DFT results

Ag₁₁CuSn₃Sb (Pmm2), Vac_Ag× (site 6 of 6), 32-atom simulation cell by r2SCAN+D3(BJ)-ATM → DOS near EF (about ±0.4 eV) 0.272 states/eV per atom
MgNiH3 (Pm-3m) by HSE06 hybrid DFT → DOS near EF (about ±0.4 eV) 0.100 states/eV per atom